DFT results

AlN(0001) with 0.75 ML NH2 + 0.25 ML NH3 on the surface Al atoms, pyridine adsorbed, 1.00 nm² of surface per supercell by optB88-vdW//r²SCAN+rVV10 (remark: not checked against measurements; the polar slab has an unscreened field) -> molecular adsorption energy (negative if bound) -0.60 eV
Co (P63/mmc), randomly placed interstitial N atoms, 6.2 per 100 lattice sites, begun with parallel moments, atoms at rest, averaged over directions, two spin channels in parallel by r²SCAN + Kubo-Greenwood on PBEsol geometries (remark: not checked against measurements; spin mixing could raise it; functionals differ widely on it; this functional tends to overestimate metals' moments) -> residual resistivity 59.9 μΩ cm, residual resistivity per defect concentration 9.6 μΩ cm per % of sites
unsupported (100) slab of rutile TiO2 (space group P42/mnm) containing 6 cation layers, 2×2 slab model with a 54 Å² cross section, 3 H2O added to each of its two faces by one-shot HSE06 on r²SCAN+rVV10 orbitals and geometries (remark: not checked against measurements; these methods wrongly put other TiO2 phases below rutile) -> energy relative to the bulk rutile (P42/mnm) phase and free H2O at 0 K -3.4 meV per cation
α-Al2O3 (R-3c), Co on Al's site, neutral, 1e20 defects/cm³, averaged over directions by r²SCAN + T-matrix and Boltzmann transport (remark: this method missed its lab check) -> lattice thermal conductivity at 300 K (free paths limited by boundaries to 20 nm) 12.6 W/(m K), lattice thermal conductivity at 300 K (free paths limited by boundaries to 100 nm) 21.0 W/(m K), lattice thermal conductivity at 300 K (free paths limited by boundaries to 1000 nm) 31.0 W/(m K)
addition MoO2I2(g) + SiH2Cl2(g) → MoO(SiH2ClO)ClI2(g) by CCSD(T)//ωB97X-D3(BJ) (remark: not checked against measurements) -> reaction enthalpy at 298 K -6.0 kJ/mol
α-cristobalite SiO2(101) with 4.9 single silanols per nm², C atom (in C4H10AlO; bonded to 3 H and Al) of the adsorbed product of the step O-H* + AlMe2(OiPr) → O-AlMe(OiPr)* + CH4, coverage 0.61 per nm² by r²SCAN on r²SCAN+rVV10 geometries (remark: the product may have lower forms) -> Bader charge of C (ground state) -0.74 e, Bader charge of C (with the core hole, counting its charge) -1.36 e, adsorbate's gain of Bader electrons with the core hole (which overstates the charge transfer) 0.09
δ-hafnium(III) nitride by r²SCAN + Boltzmann transport (remark: this method missed its lab check) -> electron mean free path at 295 K, as ρλ over the phonon-limited resistivity 4.29 nm, current-weighted electron mean free path at 295 K 4.43 nm
β-trisilicon tetranitride, H interstitial paired with an Al substitutional on Si, charge -1, spin 1/2, about Cs symmetry, nucleus: N with 3 Si at 1.74 Å, 2.51 Å from the atom with the most spin by r²SCAN on HSE06 geometries (remark: this charge is never the stable one) -> quadrupole coupling eQVzz/h of ¹⁴N -2.30 MHz, net spin on the atom (in its Voronoi cell) 0.039 electrons
wurtzite GaN with Sc on 41.7% of the cation sites, (0001) film at +2% biaxial strain, one quasi-random Ga28Sc20N48 cell, single domain by r²SCAN+rVV10 (remark: not checked against measurements) -> elastic constant C11 262 GPa, elastic constant C12 134 GPa, elastic constant C13 123 GPa, elastic constant C33 153 GPa, elastic constant C44 89 GPa
low-density amorphous InGaZnO4 (4.75 g/cm³), O atom (bonded to 3 In; 3.32 Å from the defect) at an O vacancy (charge 0; the missing O was bonded to 2 In and 1 Ga; nearest metals Ga at 1.9 Å, In at 1.9 Å, In at 2.4 Å, Zn at 3.3 Å and Zn at 3.4 Å) by HSE06 on r²SCAN geometries (remark: such values missed their lab check; a learned potential made the glass; the structure isn't a minimum in HSE06) -> quadrupole coupling C_Q of ¹⁷O 5.48 MHz
O interstitial in an amorphous Ga-Zn mixed oxide (Ga:Zn = 1:5 by moles of metal), where, in charge state 0, a peroxide bond joins an O with 1.93 and 2.08 Å bonds to Zn and an O with 1.94 and 1.98 Å bonds to Zn, E_F at the conduction band bottom, referenced to half the energy of O2 by HSE06 (remark: a learned potential made the glass; not checked against measurements, and a related check on crystals missed; a single hole may be bound too weakly; one site in one model; a lower form of another sort isn't counted) -> formation energy (charge -1) 0.36 eV
the gas-phase dissociation i-Si4H10⁻ → Si(SiH3)3⁻ + H by ωB97M-V//ωB97X-D3(BJ) (remark: not checked against measurements) -> dissociation energy at 0 K 1.10 eV
the gas-phase ion-pair formation e⁻ + Ta(NtBu)(NMe2)3 → Ta(NMe2)3⁺ + NtBu⁻ + e⁻ by ωB97M-V//ωB97X-D3(BJ) (remark: not checked against measurements) -> thermochemical threshold energy at 0 K 10.85 eV
SiH2Br2(ads) on the mixed Mo–Si termination of tetragonal MoSi2(110) by detailed balance with unit sticking on rev-vdW-DF2 (remark: this method missed its lab check on binding energies; a pose with a barely broken bond is lower; some starts fell apart, so it may be short-lived) -> log10 of the desorption rate constant in s⁻¹ (200 °C) -4.5, log10 of the desorption rate constant in s⁻¹ (300 °C) -0.8, log10 of the desorption rate constant in s⁻¹ (400 °C) 1.8
CNC(CH2)NC* dissociation to CH2CNC* + CN* on CN-precovered Ru(0001) (3.9 CN nm⁻²), slab area 1.02 × 10⁻¹⁴ cm² per cell by rev-vdW-DF2 (remark: this method missed its lab check on clean surfaces' barriers; the layer rearranges into a higher form than its reference, and a lower one may exist) -> activation barrier from the adsorbed reactant 1.13 eV, reverse activation barrier from the separately adsorbed products 0.47 eV
gas-phase dissociation SiHMe(OEt) → SiH(OEt) + CH3 by B2GP-PLYP-D3(BJ)//ωB97X-D3(BJ) (remark: not checked against measurements) -> bond dissociation energy at 0 K 2.23 eV